| crystal | space group | system | functional | remark | substitution energy [eV] |
|---|---|---|---|---|---|
| In5AlN4As2 | P3m1 | Cd substituting for In (site 1 of 5), 1 in 15 | PET-MAD-S 1.6 (machine-learned potential) | - | 0.11 |
| tetragonal Sn4BiTe5 | I4/m, no. 87 | I replacing Te (next to 1 Bi and 5 Sn), 1/15 substitution | PET-OMAD-S (machine-learned potential) | - | 0.16 |
| tetragonal TiWCo3Al3 | P-4m2, no. 115 | Cr replacing W, 1/4 substitution | hybrid DFT (HSE06) | doubtful: it includes the strain energy of another functional's geometry | 0.05 |
| La2Ni2GeSi | P4mm | Ga substituting for Si, 1 in 4 | optB88-vdW | doubtful: it includes the strain energy of another functional's geometry | 0.26 |
| monoclinic Si5C | P2/m, no. 10 | O replacing C, 1/4 substitution | DFT-PBEsol | - | -1.60 |
| clinoenstatite-type MgGeO3 | - | Zn replacing Mg (site 1 of 2), 1/8 substitution | DFT-PBEsol | - | 3.02 |
| Y4AsSe3 | Pm-3m | P substituting for Se, 1 in 12 | DFT-PBEsol | doubtful | -0.11 |
| 2H-NbS2 | P63/mmc | Ge substituting for S, 1 in 16 | rVV10 | - | 2.14 |
| TaWS2Se2 | - | Sb replacing Se (next to 1 Ta and 2 W) in a sheet, 1/12 substitution | DFT-PBEsol | - | 1.79 |
| orthorhombic Sc5As2Se2 | Cmce, no. 64 | Y replacing Sc (next to 4 As and 2 Se), 1/20 substitution | DFT (r2SCAN) | - | 0.46 |
| TiV2Si6 | C222 | Nb substituting for V, 1 in 8 | MS-B86bl | doubtful: it includes the strain energy of another functional's geometry | -0.14 |
| famatinite Cu3SbS4 | - | Zr replacing Sb, 1/4 substitution | hybrid DFT (HSE06) | doubtful: it includes the strain energy of another functional's geometry | -3.41 |
| orthorhombic Sr2Pt3NiAl4 | C222, no. 21 | K replacing Sr, 1/6 substitution | SevenNet-l3i5 (machine-learned potential) | - | 1.63 |
| tetragonal Sr2Cu3InSn4 | P-4m2, no. 115 | Li replacing Cu (5-fold site), 1/12 substitution | DFT-PBEsol | - | -0.25 |
| tetragonal SrCuCrAs2 | I-4m2, no. 119 | Ca replacing Sr, 1/5 substitution | MACE-MPA-0 (machine-learned potential) | - | 0.31 |
| tetragonal PtS | - | Lu replacing Pt, 1/16 substitution | DFT (r2SCAN) | - | -2.57 |
| rhombohedral MgCrO3 | R-3, no. 148 | Ga replacing Cr, 1/8 substitution | r2SCAN+rVV10 | doubtful: it includes the strain energy of another functional's geometry | 0.82 |
| tetragonal Ta2Se | P4/nmm, no. 129 | Fe replacing Ta (14-fold site), 1/16 substitution | HSE06+D3(BJ) | - | 1.32 |
| Mg2AgInTe4 | I-42m | Si substituting for In, 1 in 4 | PBEsol+D3(BJ) | doubtful: it includes the strain energy of another functional's geometry | 1.60 |
| triclinic InAl5P4Sb2 | P1, no. 1 | Te replacing P (site 2 of 4), 1/12 substitution | PET-MAD-S 1.6 (machine-learned potential) | - | 0.44 |
| hexagonal CaLa2Ag6 | P6/mmm, no. 191 | Zr replacing La, 1/6 substitution | hybrid DFT (HSE06) | - | 1.53 |
| hexagonal Ti3IrPdIn3 | P-6, no. 174 | Mn replacing Ti, 1/9 substitution | hybrid DFT (HSE06) | doubtful: the cells may be in different spin or electronic states, so their differences needn't come from the stated change | 0.43 |
| cubic Zr3Au2Al | Fd-3m, no. 227 | Ti replacing Zr, 1/12 substitution | AM05 | doubtful: it includes the strain energy of another functional's geometry | 0.38 |
| cubic MoCu3Te4 | P-43m, no. 215 | Se replacing Te, 1/16 substitution | DFT (LDA) | doubtful: it includes the strain energy of another functional's geometry | -0.40 |
| chalcopyrite ZnGeP2 | - | Pd replacing Zn, 1/8 substitution | DFT-PBEsol | doubtful | 0.65 |
| Ba4PI5 | P-1 | Te substituting for I (site 3 of 3), 1 in 15 | DFT (r2SCAN) | - | 2.00 |
| tetragonal FeGe2 | I4/mcm, no. 140 | Mo replacing Ge, 1/16 substitution | DFT (r2SCAN) | - | 0.62 |
| monoclinic InGa6As7 | Cm, no. 8 | P replacing As (site 5 of 7), 1/21 substitution | DFT (r2SCAN) | - | -0.05 |
| orthorhombic Pb8SSe6Te | Cmmm, no. 65 | Sb replacing Se (site 2 of 2), 1/12 substitution | AM05 | doubtful: it includes the strain energy of another functional's geometry | 1.93 |
| tetragonal Nb5Se4 | I4/m, no. 87 | Ga replacing Nb (7-fold site), 1/15 substitution | DFT (LDA) | doubtful: it includes the strain energy of another functional's geometry | 1.77 |
| trigonal Hf2PtS6 | P-3m1, no. 164 | I replacing S (site 3 of 3), 1/24 substitution | HSE06+D3(BJ) | - | 1.08 |
| ZnSnSb2 | I-42d | Cr substituting for Sn, 1 in 8 | DFT (LDA) | doubtful: it includes the strain energy of another functional's geometry | 3.21 |